DFT results

Si2Cl6 on the 0.25 ML hcp-O (2×2) precovered Ru(0001) surface (adsorbed as the whole molecule, 0.99 per square nanometre) was studied in r2SCAN+rVV10 (remark: at best metastable, as a reacted form is lower in r2SCAN+rVV10), where its shortest adsorbate–surface Cl–Ru distance equals 2.41 Å, its shortest adsorbate–surface Si–Ru distance equals 2.49 Å, its shortest adsorbate–surface Si–O distance equals 1.78 Å, its largest Δr(Si–Cl) upon adsorption equals 0.359 Å and its maximum change in Si–Si bond length upon adsorption equals 0.156 Å.
HCl adsorbed on a bare RuAl(110) slab (adsorbed as the whole molecule, 1.00 per square nanometre) was studied in rev-vdW-DF2 (remark: at best metastable, as a reacted form is lower in r2SCAN+rVV10), where its shortest adsorbate–surface Cl–Ru distance equals 2.57 Å.
adsorbed cyclo[CH(SiCl2)CHCHCHCH] on the Ru/Si-terminated CsCl-type RuSi(110) surface was studied in rev-vdW-DF2, where its shortest Cl-Ru distance (adsorbate Cl, surface Ru) equals 2.62 Å, its shortest Si-Ru distance (adsorbate Si, surface Ru) equals 2.36 Å, its shortest Si_ads–Si_surf distance equals 2.81 Å, its shortest C-Ru distance (adsorbate C, surface Ru) equals 2.27 Å, its length of the longest Cl-Si bond within the adsorbed species equals 2.20 Å and its Si–C bond distance in the adsorbate equals 1.94 Å.
Within rev-vdW-DF2, HfCp2Cl2 adsorbed on bare RuO2(110) (adsorbed as the whole molecule, 0.85 per square nanometre) (remark: at best metastable, as a reacted form is lower in r2SCAN+rVV10) is found to have a shortest adsorbate–surface Cl–Ru distance of 2.54 Å.